Computed values

We ran DFT (r2SCAN) on Y2MgGa (P4/mmm) and found that its mean interband ε2 from 800 to 2500 nm is 32. When C16H16 (P-4n2) is calculated with hybrid DFT (HSE06), the calculated least direct gap is 4.22 eV and the calculated band gap with spin-orbit coupling is 4.20 eV. When Ag2Mn2InS6 (C2/m) is calculated with hybrid DFT (HSE06), the calculated gap of one spin is 2.37 eV. When Rb2CrCl2F4 (I4/mmm) is calculated with r2SCAN+U, the field gradient Vzz (F) is 8.46 ×10²¹ V/m² and the field gradient's asymmetry (F) is 0.72.